Calculated properties

| compound | symmetry | theory | result |
|---|---|---|---|
| shandite-type Ni3Sn2S2 | R-3m | r2SCAN meta-GGA | formation energy -0.4 eV/atom |
| CuInGeSe$_{4}$ | I$\bar{4}$, No. 82 | r2SCAN+rVV10 | magnetic moment 0.0 μB/atom |